Computed values

With DFT-PBEsol, we obtain for AuCdKSe2 (P2/c) a lowest optical phonon at the zone centre (negative if imaginary) of 13.42 cm⁻¹.
Calculations on CoNi2Zn (P4/mmm) with PET-OMat-S (machine-learned potential) yield a lowest optical phonon at the zone centre (negative if imaginary) of 154.1 cm⁻¹.
Calculations on Co2FeS4 (C2/m) with DFT-PBEsol yield a lowest optical phonon at the zone centre (negative if imaginary) of 133.2 cm⁻¹.
Calculations on NiO4Sr3 (Pm-3m) with DFT-PBEsol (remark: not the ground state) yield a lowest optical phonon at the zone centre (negative if imaginary) of -300.7 cm⁻¹.
With HSE06+D3(BJ), we obtain for C10H16N4O4 (P2_1/c) (at 2 GPa) a lowest optical phonon at the zone centre (negative if imaginary) of 24.44 cm⁻¹.
With rev-vdW-DF2, we obtain for Ge7Si (P-4m2) a lowest optical phonon at the zone centre (negative if imaginary) of 64.98 cm⁻¹.
Calculations on CaCu2Se2 (P-3m1) with PET-OMAD-S (machine-learned potential) yield a lowest optical phonon at the zone centre (negative if imaginary) of 55.70 cm⁻¹.
With DFT-PBEsol, we obtain for AgC2Rb (P4_2/mmc) a lowest optical phonon at the zone centre (negative if imaginary) of 31.27 cm⁻¹.
With PET-OMat-S (machine-learned potential), we obtain for MoWCr10 (P-1) a lowest optical phonon at the zone centre (negative if imaginary) of 148.8 cm⁻¹.
Calculations on Ag2AuSn4 (C2/m) with PET-OMat-S (machine-learned potential) yield a lowest optical phonon at the zone centre (negative if imaginary) of 31.99 cm⁻¹.
With DFT-HSE06, we obtain for BiCa2IrO6 (R-3) (remark: doubtful: the run may have ended in a false, metastable or unconverged electronic or spin state) a lowest optical phonon at the zone centre (negative if imaginary) of 124.9 cm⁻¹.
With MACE-MPA-0 (machine-learned potential), we obtain for CuO2Zn (Pmmn) a lowest optical phonon at the zone centre (negative if imaginary) of -133.1 cm⁻¹.
With MACE-MPA-0 (machine-learned potential), we obtain for CuIr3Pt4 (P4/mmm) a lowest optical phonon at the zone centre (negative if imaginary) of 48.26 cm⁻¹.
With PET-OMAD-S (machine-learned potential), we obtain for As2BGa2P (Imm2) a lowest optical phonon at the zone centre (negative if imaginary) of 76.18 cm⁻¹.
Calculations on Al3CoSi2Y3 (P-62m) with rVV10 yield a lowest optical phonon at the zone centre (negative if imaginary) of 135.4 cm⁻¹.
With PET-MAD-S 1.6 (machine-learned potential), we obtain for AlHg2La (Fm-3m) a lowest optical phonon at the zone centre (negative if imaginary) of 80.33 cm⁻¹.
Calculations on C3MoNbSi (P3m1) with PET-OMat-S (machine-learned potential) yield a lowest optical phonon at the zone centre (negative if imaginary) of 57.98 cm⁻¹.
With MACE-MPA-0 (machine-learned potential), we obtain for MoNb5 (P4/mmm) a lowest optical phonon at the zone centre (negative if imaginary) of 52.38 cm⁻¹.
Calculations on CoGe2Hf (P4/nmm) with DFT-HSE06 yield a lowest optical phonon at the zone centre (negative if imaginary) of 97.81 cm⁻¹.
With r²SCAN+D3(BJ), we obtain for Al2SSe (P-3m1) a lowest optical phonon at the zone centre (negative if imaginary) of 23.49 cm⁻¹.
With SevenNet-0 (machine-learned potential), we obtain for Ag8Ta (I4/mmm) a lowest optical phonon at the zone centre (negative if imaginary) of 76.22 cm⁻¹.
With DFT-PBEsol, we obtain for Cu3Li4 (I4/mmm) a lowest optical phonon at the zone centre (negative if imaginary) of 31.82 cm⁻¹.
With PET-OMat-S (machine-learned potential), we obtain for AlCCuFe2 (P4/mmm) a lowest optical phonon at the zone centre (negative if imaginary) of 97.15 cm⁻¹.
With PET-OMat-S (machine-learned potential), we obtain for Co2Fe4Ni3 (C2/m) a lowest optical phonon at the zone centre (negative if imaginary) of 93.23 cm⁻¹.